Calculated properties

tetragonal As4 Be1 Si2 Zn1 in I-4, V_Zn by r2SCAN with HSE06 band edges (remark: further charges may be stable) => charge-state transition level (-/2+) referenced to the VBM 0.12 eV, charge-state transition level (-/2+) under the CBM 1.64 eV, charge-state transition level (2-/-) referenced to the VBM 0.20 eV, charge-state transition level (2-/-) under the CBM 1.56 eV
rhombohedral F6 Li1 Sb1 in R-3, Li_i by r2SCAN with HSE06 band edges (remark: further charges may be stable) => emission FWHM at room temperature for hole capture in charge state 0 0.91 eV
monoclinic Ca1 F10 Ti2 in C2, (100) face, terminated by 2 F over CaTi2F6 by r2SCAN => E − E_VBM of occupied surface states 0.21 eV, mean in-plane tensile surface stress 0.3 N/m
beta-Ga2O3 in C2/m, Cl on O's site next to Ge on Ga's site by PBE0 => binding energy E_b (Cl_O• + Ge_Ga• -> (Cl_O-Ge_Ga)••, positive = bound) -0.84 eV
skippenite (Bi2TeSe2), V_Bi, optimal growth conditions for forming the defect by r2SCAN+rVV10 with HSE06 band edges (remark: further charges may be stable) => formation energy ΔE_f with the Fermi level at the center of the bandgap 0.75 eV
AgIr(SO4)2 in C2/m, self-trapped electron by r2SCAN => trapping energy 0.82 eV, energy level below the conduction band minimum 1.98 eV, lattice distortion energy 1.16 eV, hopping energy barrier E_hop 0.38 eV
LaPt2Ge2 in P4/nmm, (100) surface, ending in LaPt2Ge2 over LaPt2Ge2 by r2SCAN => electron work function 4.1 eV
hexagonal S1 Sn3 Zr5 in P63/mcm, (0001) face, terminated by Zr (out of Zr2S) over Zr3Sn3 by r2SCAN => electron work function 3.2 eV
monoclinic Al2 Se3 in Cc, Be_Al, 4a site at (0, 0.08, 0) by r2SCAN+rVV10 with HSE06 band edges (remark: further charges may be stable) => unpaired-electron count n_unp at a net charge of 0 1, unpaired-electron count n_unp at a net charge of -1 0.00
monoclinic Ca2 O7 Ta2 in C2/m, Ti_Ta by HSE06 (remark: further charges may be stable) => charge-state transition level (-/+) referenced to the VBM 1.38 eV, charge-state transition level (-/+) under the CBM 4.87 eV
Mg2TeSe in I-42d, interstitial Se by r2SCAN+rVV10 with HSE06 band edges (remark: further charges may be stable) => charge-state transition level (0/+) referenced to the VBM 0.60 eV, charge-state transition level (0/+) under the CBM 2.67 eV, charge-state transition level (2-/0) referenced to the VBM 2.56 eV, charge-state transition level (2-/0) under the CBM 0.71 eV
L21 Ni2TiGa, (110) face, terminated by Ni2TiGa over Ni2TiGa by r2SCAN => perpendicular relaxation of the outermost nickel atoms away from the slab's central plane -0.13 Å, perpendicular relaxation of the outermost titanium atoms away from the slab's central plane 0.04 Å, perpendicular relaxation of the outermost gallium atoms away from the slab's central plane 0.03 Å